DFT results

compound  space group  case  method  result
Ge3Si3N8  Pm  neutral Ge vacancy (site 3 of 3), 28-atom cell, from the pure elements  DFT-PBE  formation energy E$_f$ 8.79 eV
ordered CdS$_{0.6}$Se$_{0.4}$  I$\bar{4}$m2  silver incorporated on the cadmium sublattice (next to 2 S and 2 Se), 10% Ag substitution  DFT-r2SCAN  lattice constant a 4.182 Å; c 30.32 Å; mean dopant-site bond length (CN = 4) 2.566 Å; lattice volume change on a per-atom basis -0.996 %